{"formula": "Zr₂SSe₂Te", "sg": "Cm, No. 8", "xc": "rVV10", "B_0 [GPa]": 31}
{"formula": "Ba₂CoAgN", "sg": "P4/mmm, No. 123", "xc": "HISS", "cell volume per atom [Å^3/atom]": 24}
{"formula": "MgPt2In", "sg": "Pmm2", "xc": "SCAN", "remark": "doubtful: it includes the strain energy of another functional's geometry", "formation energy per atom [eV/atom]": -0.8}
{"formula": "ZrTaNbRu3", "sg": "P4mm", "xc": "r2SCAN+rVV10", "density of states N(E) averaged over approximately E_F ± 0.2 eV [states/eV per atom]": 0.839}
{"formula": "Ti2NbGe2Si4", "sg": "C222", "xc": "MACE-MPA-0 (machine-learned potential)", "remark": "without LO-TO splitting", "top zone-centre optical mode [1/cm]": 358}
{"formula": "NbRuRhCu", "sg": "Pmmm", "case": "on the lattice of NbRuNiCu", "xc": "SCAN", "theoretical bandgap [eV]": 0.0}
{"formula": "SnAgSb", "sg": "P4/nmm, No. 129", "xc": "r2SCAN-L", "density of states N(E) averaged over approximately E_F ± 0.2 eV [states/eV per atom]": 0.331}
{"formula": "ZrTiTa₂Mo₆", "sg": "Amm2, No. 38", "case": "under biaxial strain of -1% in the (001) plane", "xc": "r2SCAN+SOC", "theoretical bandgap [eV]": 0.0}